hexagonal Pr5Sn3 (0001) in P63/mcm, No. 193, Pr3Sn3-terminated, with 2 Pr beneath and, on the other side, terminated by 2 Pr, with Pr3Sn3 beneath / r2SCAN meta-GGA / average surface energy 0.86 J m-2 / mean direction-averaged surface stress (tensile positive) 0.0 N/m
tetragonal MgZr2Ti (100) in P4/mmm, No. 123, terminated by 2 Zr, with MgTi beneath and, on the other side, MgTi-terminated, with 2 Zr beneath / r2SCAN meta-GGA / average surface energy 1.74 J m-2 / mean direction-averaged surface stress (tensile positive) 1.7 N/m
HfTi7N8 in Fm-3m, (111) surface, ending in half a plane of Ti over 4 N / r2SCAN meta-GGA / average surface energy 3.21 J m-2 / mean direction-averaged surface stress (tensile positive) -0.6 N/m
Sc2MgPd4Al in P4/mmm, (101) surface, ending in half a plane of Pd over 2 Sc, 2 Pd and MgAl and, on the other side, ending in half a plane of Pd over MgAl, 2 Pd and 2 Sc / r2SCAN meta-GGA / average surface energy 1.49 J m-2 / mean direction-averaged surface stress (tensile positive) 1.4 N/m
tetragonal PrAlGe (001) in I41md, No. 109, terminated by a half-occupied layer of Al, with Pr beneath and, on the other side, terminated by a half-occupied layer of Al, with Ge beneath / r2SCAN meta-GGA / average surface energy 1.39 J m-2 / mean direction-averaged surface stress (tensile positive) 1.4 N/m
tetragonal ZrTiBi (110) in I4/mmm, No. 139, Ti-terminated, with ZrBi beneath and, on the other side, ZrBi-terminated, with Ti beneath / r2SCAN meta-GGA / average surface energy 1.16 J m-2 / mean direction-averaged surface stress (tensile positive) 1.5 N/m
cubic Au4Al (111) in P213, No. 198, terminated by 3 Au, with 3 Au and 3 Au beneath and, on the other side, terminated by 3 Au, with 3 Al beneath / r2SCAN meta-GGA / average surface energy 0.98 J m-2 / mean direction-averaged surface stress (tensile positive) 1.9 N/m
tetragonal Hg4TeSeS2 (001) in I-42m, No. 121, terminated by a half-occupied layer of Hg, with 2 S beneath and, on the other side, terminated by a half-occupied layer of Hg, with TeSe beneath / r2SCAN+rVV10 / average surface energy 0.25 J m-2 / mean direction-averaged surface stress (tensile positive) 0.2 N/m
Cd3BeTe4 in P-43m, (110) surface, ending in Te over 2 Cd and, on the other side, ending in CdBeTe2 over Te / r2SCAN+rVV10 / average surface energy 0.39 J m-2 / mean direction-averaged surface stress (tensile positive) 0.3 N/m
Mg3Ga2S6 in R3, (10-11) surface, ending in half a plane of Ga over S / r2SCAN meta-GGA / average surface energy 0.60 J m-2 / energy of occupied surface states above the valence band maximum 0.39 eV / mean direction-averaged surface stress (tensile positive) 0.0 N/m
tetragonal Pd3Pt2Ag (001) in P4/mmm, No. 123, Pd-terminated, with Pt, Pd and Pt beneath and, on the other side, Ag-terminated, with Pd beneath / r2SCAN meta-GGA / average surface energy 1.42 J m-2 / mean direction-averaged surface stress (tensile positive) 1.4 N/m
tetragonal SrPtGe3 (001) in I4mm, No. 107, terminated by a half-occupied layer of Sr, with Ge beneath and, on the other side, terminated by a half-occupied layer of Sr, with Pt beneath / r2SCAN meta-GGA / average surface energy 1.07 J m-2 / mean direction-averaged surface stress (tensile positive) 0.0 N/m
hexagonal TmNi2Al3 (10-10) in P6/mmm, No. 191, terminated by 2 Al, with Ni beneath and, on the other side, Ni-terminated, with Tm beneath / r2SCAN meta-GGA / average surface energy 1.80 J m-2 / mean direction-averaged surface stress (tensile positive) 1.2 N/m
monoclinic Nb2Te3 (40-1) in C2/m, No. 12, Te-terminated, with Nb, Te, Te and Nb beneath and, on the other side, Te-terminated, with Te, Nb, Te and Nb beneath / r2SCAN+rVV10 / average surface energy 0.55 J m-2 / mean direction-averaged surface stress (tensile positive) 1.0 N/m
V7O13 in P-1, (110) surface, ending in O (out of VO3) over V2O2 (out of V3O4) and VO3 and, on the other side, ending in VO2 (out of V3O4) over VO2 (out of VO3), VO, O, VO2, V, 2 O, O and O / r2SCAN meta-GGA / average surface energy 0.97 J m-2 / mean direction-averaged surface stress (tensile positive) -1.0 N/m
orthorhombic Sr2Fe3O3Se2 (110) in Pbam, No. 55, Fe-terminated, with O beneath and, on the other side, SrSe-terminated, with O beneath / r2SCAN meta-GGA / average surface energy 0.85 J m-2 / mean direction-averaged surface stress (tensile positive) 1.5 N/m
tetragonal Sc2MgTi (001) in P4/mmm, No. 123, Sc-terminated, with Ti beneath and, on the other side, Mg-terminated, with Sc beneath / r2SCAN meta-GGA / average surface energy 0.98 J m-2 / mean direction-averaged surface stress (tensile positive) 0.8 N/m
PrPdSn in P-62m, (11-21) surface, ending in PdSn over Pr and, on the other side, ending in 2 Pd over 2 Pr / r2SCAN meta-GGA / average surface energy 1.02 J m-2 / mean direction-averaged surface stress (tensile positive) 1.4 N/m
cubic La3Rh4Sn13 (111) in Pm-3n, No. 223, terminated by 3 Sn, with La3Rh4 beneath and, on the other side, terminated by 3 Sn, with Sn beneath / r2SCAN meta-GGA / average surface energy 0.96 J m-2 / mean direction-averaged surface stress (tensile positive) 0.6 N/m
A15 Ti3Ir in Pm-3n, (100) surface, ending in Ti2Ir over Ti and, on the other side, ending in Ti over Ti2Ir / r2SCAN meta-GGA / average surface energy 2.28 J m-2 / mean direction-averaged surface stress (tensile positive) 1.6 N/m
Sr4Cu3Mn2O4S4 in Ibam, (011) surface, ending in S over Sr and Cu2O2 and, on the other side, ending in Mn over S / r2SCAN meta-GGA / average surface energy 0.88 J m-2 / mean direction-averaged surface stress (tensile positive) 0.3 N/m
monoclinic Mg5Al7O16 (001) in P2/m, No. 10, O-terminated, with Al2O beneath and, on the other side, Mg-terminated, with 2 O and MgAl beneath / r2SCAN meta-GGA / average surface energy 1.25 J m-2 / mean direction-averaged surface stress (tensile positive) 1.2 N/m
monoclinic GaAl3N4 (10-1) in Cm, No. 8, Al2N2-terminated, with GaAlN2 beneath and, on the other side, GaAlN2-terminated, with Al2N2 beneath / r2SCAN meta-GGA / average surface energy 2.26 J m-2 / energy of occupied surface states above the valence band maximum 0.37 eV / empty surface state depth below EC 0.81 eV / mean direction-averaged surface stress (tensile positive) -1.7 N/m
hexagonal SmCuSn (10-12) in P63mc, No. 186, Cu-terminated, with Sn and 2 Sm beneath and, on the other side, Sn-terminated, with Cu and 2 Sm beneath / r2SCAN meta-GGA / average surface energy 1.14 J m-2 / mean direction-averaged surface stress (tensile positive) 0.9 N/m